Q: What does HISS give for a Si dangling bond (backed by three Si, a model of the Pb1 centre) with N in place of the Si near the interface of SiO2 on Si(001) (0.7 Å into the Si from interface 2) (remark: one site in one model; shallow levels aren't counted)?
A: The thermodynamically stable charge state across the entire band gap of Si is 0.00 e.